We ran GGA-PBE on delta-H3AlO3 (+2% biaxial strain parallel to (001), zero out-of-plane strain) (remark: doubtful) and found that its harmonic average of the effective mass of holes over crystal directions is 4.572 m₀.
We ran GGA-PBEsol on Y2ScGaN4 [R-3m] and found that its harmonic average of the effective mass of holes over crystal directions is 0.563 m₀.
We ran GLLB-SC on orthorhombic SiGe3O8 [Immm] (-3% isotropic strain within the (001) plane) and found that its harmonic average of the effective mass of holes over crystal directions is 1.442 m₀.
When trigonal MoWSe2Te2 [P3m1] (-1% isotropic strain within the (0001) plane) is calculated with PBE+rVV10L, the harmonic average of the effective mass of holes over crystal directions is 1.148 m₀.
When orthorhombic Ti2PbSrO6 [Pmm2] (-2.25% biaxial strain parallel to (010), zero out-of-plane strain) is calculated with GGA-PBE (remark: doubtful), the harmonic average of the effective mass of holes over crystal directions is 0.774 m₀.
We ran GGA-PBE on hexagonal Ti3Si3N8 [P-6] and found that its harmonic average of the effective mass of holes over crystal directions is 1.832 m₀.
When trigonal Cu2AuCl3 [P3m1] is calculated with DFT-LDA (remark: doubtful: the gap is so narrow that the bands may be inverted), the harmonic average of the effective mass of holes over crystal directions is 0.894 m₀.
When orthorhombic tungstic oxide [Pbca] is calculated with LAK (remark: doubtful), the harmonic average of the effective mass of holes over crystal directions is 1.632 m₀.
When tetragonal lead zirconium oxide [I4/m] (same cell size and shape as PbTiO3) is calculated with GGA-PBE, the harmonic average of the effective mass of holes over crystal directions is 1.183 m₀.
When WO2F2 [Pmc21] (-2% biaxial strain in the (100) plane) is calculated with rev-vdW-DF2 (remark: doubtful), the harmonic average of the effective mass of holes over crystal directions is 1.631 m₀.
We ran WC on a sheet of GaInS2 (in-plane ε_xx = ε_yy = +2%) (remark: doubtful) and found that its harmonic average of the effective mass of holes over crystal directions is 2.821 m₀.
We ran GGA-PBEsol on orthorhombic AlIn3P3As [Aem2] and found that its harmonic average of the effective mass of holes over crystal directions is 0.162 m₀.